crystal  system  method  remark  Br contribution to the conduction band minimum [%]  conduction-band-edge spin splitting ΔE_c (minority − majority) [eV]
2H-WSe2 (space group P63/mmc) with Br replacing 1.56% of the Se atoms (5.0×10²⁰ cm⁻³)  layered bulk, neutral dopants in a periodic supercell, undoped r2SCAN+rVV10 lattice parameters, without SOC  LAK on r²SCAN+rVV10 geometries  not checked against measurements  2.3  0.038
2H-MoTe2 (space group P63/mmc) with Br replacing 2.08% of the Te atoms (5.4×10²⁰ cm⁻³)  bulk vdW solid, neutral dopant array, undoped-host lattice parameters from r2SCAN+rVV10, site point group m, SOC off  TASK on r²SCAN+rVV10 geometries  not checked against measurements; another form is close in energy, and other methods may prefer it  1.1  0.040